Simulation summary

1. PbSiCSn (space group P3m1): rSCAN DOS near E$_F$ (about ±0.4 eV) 0.305 states/eV per atom
2. HgInGaSe$_4$ (space group Aem2), at 1 GPa: MACE-MPA-0 (machine-learned potential) mean atomic volume 28 A^3/atom
3. GeSb2Te4 (space group R-3m), +1% biaxial strain in the (0001) plane, other dimensions held: PBEsol strain energy E$_s$ 1.985 meV/atom, average in-plane stress (tensile positive) 1.104 GPa
4. Hf$_2$SnSiO$_8$ (space group I$\bar{4}$m2): PBEsol lowest ω$_{opt}$(Γ) (< 0 if imaginary) 48.00 1/cm